Calculated properties

O9Sr3Ti2Zr (P4/mmm), biaxial ε∥ = -1.5%, (001) plane by GGA-PBE => relative change in the (001) interplanar spacing 0.859 %
Ga2Ni3Sb2 (C2/m) by r2SCAN meta-GGA (remark: doubtful: it includes the strain energy of another functional's geometry) => formation energy per atom -0.21 eV per atom